monoclinic InLi4 (space group C2/m) was studied in r2SCAN meta-GGA, where its heat of formation equals -0.24 eV atom⁻¹.
cubic Zn3W (space group Pm-3m) was studied in r2SCAN meta-GGA, where its heat of formation equals 0.11 eV atom⁻¹.
Within r2SCAN+rVV10, α-copper(I) tetrachloroaluminate is found to have a heat of formation of -1.44 eV atom⁻¹.
Within r2SCAN meta-GGA, cubic CuNi6MnH2 (space group Fm-3m) is found to have a heat of formation of -0.04 eV atom⁻¹.